compound  space group  case  functional  remark  substitution energy [eV]
Hf9TiIn2  P4/mmm  Ta substituting for Hf (site 2 of 4), 1 in 18  hybrid DFT (HSE06)  -  0.37
Nb6Zn7  R-3m  Zr substituting for Nb (15-fold site), 1 in 24  hybrid DFT (HSE06)  -  -0.15
RbK2P  Fm-3m  As substituting for P, 1 in 8  PET-OMat-S (machine-learned potential)  -  -0.44
antiperovskite Sr3GeO  Pnma, No. 62  S substituting for O, 1 in 8  SevenNet-l3i5 (machine-learned potential)  -  2.13
tetragonal PtS  -  B substituting for Pt, 1 in 16  DFT (PBEsol)  doubtful: it includes the strain energy of another functional's geometry  2.27
paraelectric SbSI  Pnma, No. 62  Cd substituting for Sb, 1 in 8  optB88-vdW  doubtful: it includes the strain energy of another functional's geometry  0.78
monoclinic Ga2AlP3  Pm, No. 6  Si substituting for Al (site 1 of 2), 1 in 4  r2SCAN+D3(BJ)-ATM  -  2.03
Zr2TaNb3N6  Pm  O substituting for N (next to 3 Nb and 3 Zr), 1 in 12  MACE-MPA-0 (machine-learned potential)  -  -1.09
perovskite ZnGeO3  Pnma, No. 62  Se substituting for Zn, 1 in 8  TM  doubtful: it includes the strain energy of another functional's geometry  4.37
tetragonal Cd3HgTe4  I-42m, No. 121  Bi substituting for Cd (site 2 of 2), 1 in 15  PET-OMat-S+D3(BJ) (machine-learned potential)  -  1.27
rhombohedral CdAlAsSe  R3m, No. 160  Sn substituting for Al, 1 in 7  hybrid DFT (HSE06)  -  2.07
tetragonal BaZn6Si2  P4/mmm, No. 123  Ag substituting for Zn (12-fold site), 1 in 24  hybrid DFT (HSE06)  -  -0.51